Computed values

When a Cl atom (bonded to Si) of intact adsorbed Si(nPr)Cl3 on W(110) (clean surface) (θ = 0.88 nm⁻²) is calculated with r2SCAN ΔSCF on r2SCAN+rVV10 geometries (remark: not checked against measurements; at best metastable, as a reacted form is lower), the initial-state part of the Cl 2p3/2 shift (relative to Cl bonded to Si in gaseous Si(nPr)Cl3, after adding the adsorbate-free surface's work function) is 1.27 eV.